Simulation summary

tetragonal Ga₂S₂Te (No. 139) by PBE => density of states within about 0.2 eV of the Fermi energy 0.699 states/eV per atom
In (I4/mmm) by PBEsol => density of states within about 0.2 eV of the Fermi energy 0.470 states/eV per atom, mean Fermi speed 14.83 10⁵ m/s, C11 41.56 GPa, C12 47.24 GPa, C13 42.07 GPa, C33 44.24 GPa [experimental value: C11 44.5 GPa (single crystal, 293 K), C12 39.5 GPa (single crystal, 293 K), C13 40.5 GPa (single crystal, 293 K), C33 44.4 GPa (single crystal, 293 K)]
MnRu2Co (P3m1), on the lattice of MnFe2Co by r²SCAN => density of states within about 0.2 eV of the Fermi energy 0.875 states/eV per atom, mean Fermi speed 4.165 10⁵ m/s
cubic LaB₆ (No. 221), on the lattice of GdB6 by PBEsol => density of states within about 0.2 eV of the Fermi energy 0.121 states/eV per atom